DFT results

[HSE06 (relaxed in HSE06)] a-InGaZnO (In:Ga:Zn = 2:1:2) with one O atom replaced by F, n-type limit (E_F at the CBM), chemical potentials set by ½F2 and ½O2, original first shell of the O site: Zn at 1.98 Å, In at 2.08 and 2.09 Å (remark: a learned potential made the glass; not checked against measurements; one site in one model): formation energy (charge +1) = -1.34 eV, formation energy (charge -1) = 0.20 eV
[rev-vdW-DF2] Al(hfac)Cl adsorbed on Al-terminated θ-CuAl2(001), hfac: hexafluoroacetylacetonate (remark: this method missed its lab check): formation energy (against Al(s), HCl(g), H2O(g), CH4(g), HF(g) and H2(g)) = 4.64 eV
[HSE06 (relaxed in HSE06)] one added water molecule (whole or as two hydroxyls) in amorphous In-Zn oxide (In:Zn = 1:5), at a site beside a void where it rests at charge 0 as two hydroxyls, with O bonded to Zn at 1.94 Å, Zn at 2.08 Å, Zn at 2.12 Å, and O bonded to Zn at 1.95 Å, Zn at 1.99 Å, Zn at 2.44 Å, Fermi level at the conduction band minimum, against water vapour (remark: a learned potential made the glass; not checked against measurements, and a related check on crystals missed; without dispersion; one site in one model; includes a lasting rearrangement of the glass): formation energy (charge 0) = -1.14 eV
[RPBE//rev-vdW-DF2] Al(N(CH3)2)Cp adsorbed on Al/Ni-terminated NiAl(110) (remark: the same calculation in rev-vdW-DF2 missed its lab check): formation energy (against Al(s), CH4(g), NH3(g) and H2(g)) = 7.95 eV
[optB88-vdW//rev-vdW-DF2] CH2C(O)N* on Cu(111) (remark: the same calculation in rev-vdW-DF2 missed its lab check): formation energy (against CH4(g), NH3(g), H2O(g) and H2(g)) = 4.12 eV
[rev-vdW-DF2] CH3N adsorbed on Co/Si-terminated CoSi2(110) (remark: this method missed its lab check): formation energy (against CH4(g), NH3(g) and H2(g)) = 0.09 eV
[r2SCAN+rVV10//rev-vdW-DF2] adsorbed CH3CH(O)CHN(CH2)CH2 on Si-terminated NiSi2(111) (remark: the same calculation in rev-vdW-DF2 missed its lab check): formation energy (against CH4(g), NH3(g), H2O(g) and H2(g)) = 4.33 eV
[r2SCAN+rVV10//rev-vdW-DF2] Al(CH3CH(CH3)O)(N(CH3)2) adsorbed on Al-terminated Al3Ti(110) (remark: the same calculation in rev-vdW-DF2 missed its lab check): formation energy (against Al(s), CH4(g), H2O(g), NH3(g) and H2(g)) = 1.24 eV
[optB88-vdW//rev-vdW-DF2] CC(C)O* on Mo(110) (remark: the same calculation in rev-vdW-DF2 missed its lab check; some starts fell apart, so it may be short-lived): formation energy (against CH4(g), H2O(g) and H2(g)) = 3.54 eV
[r2SCAN] a-InGaZnO (In:Ga:Zn = 5:1:6) with one O atom replaced by N, originally fourfold-coordinated O site, 1.99 Å to Zn, 2.05 Å to In, 2.12 Å to Zn, 2.31 Å to In, Fermi level at the bottom of the conduction band, ½N2 and ½O2 as references (remark: a learned potential made the glass; not checked against measurements, and a related check on crystals missed; one site in one model; the holes would rather be in the valence band): formation energy (charge +1) = 5.43 eV
[rev-vdW-DF2] RuO3(OH)* on Ru(0001) (remark: this method missed its lab check; some starts fell apart, so it may be short-lived): formation energy (against Ru(s), H2O(g) and H2(g)) = 0.99 eV
[r2SCAN+rVV10//rev-vdW-DF2] adsorbed SiHCH3 on Si-terminated Mo3Si(110) (remark: the same calculation in rev-vdW-DF2 missed its lab check; some starts fell apart, so it may be short-lived): formation energy (against CH4(g), SiH4(g) and H2(g)) = -0.90 eV